Q: What does WC give for a slab cut parallel to the (0001) plane of TaGe2 (thickness ~9 Å, Si replacing the outermost Ge atoms)?
A: The vacuum work function is 4.6 eV.

Task: estimate the PET-OMat-S+D3(BJ) (machine-learned potential) result for a sheet of Bi2Sb4Se6Te3 (C2/m) (1 layer).
Answer: formation energy per atom -0.2 eV per atom

When ZnO (P63mc) is measured, the electron affinity is 4.35 eV (approximate).
Task: estimate the MS2 result for a (001) slab of B1 ZnO (8.5 Å thin film).
Answer: conduction band minimum below the vacuum level 4.3 eV

Task: estimate the PBE result for a (100) slab of BaCoNiAs2 (I-4m2) (8.1 Å thin film).
Answer: electronic DOS in a window of about ±0.2 eV centered on the Fermi energy 0.687 states/eV per atom, spin polarization near EF 10.77 % and largest atomic spin magnetic moment 0.358 Bohr magnetons

Task: estimate the RPBE result for a (001) slab of FePdSi2 (P21) (14.0 Å thin film) (remark: doubtful: it includes the strain energy of another functional's geometry).
Answer: surface energy per unit area 1.3 J m⁻²

Task: estimate the PBEsol result for the neutral Sb self-interstitial (Sb_i) in GaAl3Sb2As2 (Amm2) (32-atom host supercell).
Answer: maximum atomic displacement in the host lattice 2.010 Å

Q: What does vdW-DF-cx give for Sn substituting for Ga (site 4 of 4) in Ga4TeSeS2 (P3m1) (1 in 16)?
A: The theoretical energy gap between occupied and unoccupied states is 0.000 eV.

Q: What does PBEsol give for the (11-20) surface of CrMo3C2N2 (P-6m2) (5.6 Å film) (remark: doubtful)?
A: The vacuum work function is 4.2 eV.

Q: What does r2SCAN give for a neutral Ge-on-Si antisite (site 2 of 4) in Sn4Si4C5Ge3 (Pm) (32-atom cell)?
A: The average nearest-neighbor outward relaxation at the defect site is 0.084 Å and the maximum atomic displacement in the host lattice is 0.086 Å.

Task: estimate the PET-MAD-S 1.6 (machine-learned potential) result for the (10-10) surface of wurtzite MgTe (P63mc) (4.0 Å film).
Answer: surface energy per unit area 0.3 J m⁻²

Task: estimate the PBE result for a (100) slab of TiVSi2 (Immm) (6.8 Å thin film) (remark: doubtful: it includes the strain energy of another functional's geometry).
Answer: surface energy per unit area 1.7 J m⁻²

Experiment gives NbB (Cmcm) a work function of 3.61 eV (298 K).
Task: estimate the PBE result for the (001) surface of CrB-type NbB (Cmcm) (4.7 Å film).
Answer: vacuum work function 3.7 eV

Task: estimate the PBE result for As replacing O (AsO) (site 1 of 2) in orthorhombic perovskite ScAlO3 (dopant: As, 4.17%).
Answer: unit-cell parameter a 5.346 Å, b 7.415 Å, unit-cell edge length c 5.084 Å, average bond length at the dopant site (4 nearest neighbors) 2.417 Å and relative change in volume per atom 5.430 %

Q: What does r2SCAN give for O replacing N (ON) in In3NAs2 (P3m1) (substitution level 1/4)?
A: The energy of substitution is -3.1 eV.

Q: What does r2SCAN give for the (100) surface of VNbO4 (I-4m2) (7.8 Å film)?
A: The largest atomic spin magnetic moment is 1.832 Bohr magnetons.

Task: estimate the SCAN result for Pt substituting for Co in CoNiSi4 (R-3m) (1 in 4).
Answer: electronic DOS in a window of about ±0.4 eV centered on the Fermi energy 0.186 states/eV per atom

Task: estimate the WC result for a sheet of HfZrSe4 (C2/m) (2 layers).
Answer: conduction band minimum below the vacuum level 5.2 eV

Task: estimate the PBE result for hexagonal Y2O3 (P-3m1) (ε_biaxial = +1%, strain plane (0001)).
Answer: unit-cell parameter a 3.705 Å and unit-cell edge length c 5.837 Å

Task: estimate the LAK result for Fe replacing Co (FeCo) in YCo2Ge2 (I4/mmm) (substitution level 1/10).
Answer: electronic DOS in a window of about ±0.4 eV centered on the Fermi energy 0.452 states/eV per atom

Q: What does PBE+D3(BJ) give for a neutral vacant Sb site (VSb) (site 3 of 3) in BiSb3SeTe5 (Cm) (30-atom host supercell)?
A: The average nearest-neighbor outward relaxation at the defect site is -0.095 Å and the maximum atomic displacement in the host lattice is 0.170 Å.

Task: estimate the PBEsol+D3(BJ) result for a slab cut parallel to the (110) plane of AlAs (around 14 Å in thickness).
Answer: ionization potential 5.4 eV

Task: estimate the PBEsol result for KH2OCl3 (Pc).
Answer: V/N 21 Å^3/atom

Task: estimate the PBE result for the (100) surface of HfTiN2 (P4/nmm) (7.8 Å film).
Answer: surface energy per unit area 2.6 J m⁻²

Q: What does PW91 give for a slab cut parallel to the (100) plane of Pd3In (~8 Å thick ({110} of the parent tetragonal lattice), outermost In replaced by Tl)?
A: The theoretical Eg is 0.0 eV.

Q: What does PBEsol give for In2AlAs3 (I-4m2)?
A: The V/N is 26 Å^3/atom.

Q: What does GFN1-xTB (tight binding) give for Ni3RuSi8 (Pm-3m)?
A: The V/N is 15 Å^3/atom.

In experiments on bulk AlN (P63mc), the band gap is 6.02 eV (298 K, direct).
Q: What does r²SCAN+D3(BJ) give for a (10-10) slab of wurtzite AlN (13.5 Å thin film)?
A: The theoretical Eg^dir is 3.308 eV.

Q: What does PBE give for the (111) surface of L12 TiCo3 (Pm-3m) (8.2 Å film) (remark: doubtful)?
A: The vacuum work function is 4.4 eV.

Task: estimate the PBE result for Sn3Ge2Si (P3m1).
Answer: electronic DOS in a window of about ±0.4 eV centered on the Fermi energy 0.138 states/eV per atom

Task: estimate the PBE result for a slab cut parallel to the (001) plane of Hg (thickness ~8 Å, Li replacing the outermost Hg atoms).
Answer: mean nearest-neighbour (NN) spacing 2.834 Å, thickness between the outermost atoms 3.677 Å and dNN between a substituted site and the rest of the film 2.834 Å

Task: estimate the HSE06@PBE result for an atomically thin sheet of 2H-WSSe (layer number N = 1) (remark: doubtful).
Answer: conduction band minimum below the vacuum level 3.6 eV

Q: What does LDA give for Hf replacing Ti (HfTi) in Ti2Nb3N5 (P-6m2) (dopant: Hf, 25%)?
A: The electronic DOS in a window of about ±0.4 eV centered on the Fermi energy is 0.425 states/eV per atom.